According to HSE06, LiTa2NbO8 (space group C2) (remark: doubtful: it includes the strain energy of another functional's geometry) has an energy of mixing from LiTa3O8 and LiNb3O8 in the C2/c structure of -2.796 meV/atom.